{"compound": "Al9Mg5YC10", "space_group": "P1, triclinic", "system": "(001)-oriented surface", "method": "r2SCAN", "surface energy per unit area [J m-2]": 1.34}
{"compound": "AlInCu2SeS3", "space_group": "P1, triclinic", "system": "(010)-oriented surface", "method": "r2SCAN+rVV10", "surface energy per unit area [J m-2]": 0.63}